compound, space group, system, theory, lowering of the step energy by relaxation (per period) [meV], "number of missing neighbours per period (within 3.28 Å, beyond the terraces')", step period [Å], step height [Å]
W, Im-3m, "step edge parallel to [-111] between (211) terraces, vicinal model: unreconstructed (734), single-height steps, terrace width = 15.6 Å", GGA-PBEsol, -85, 0.00, 2.73, 1.29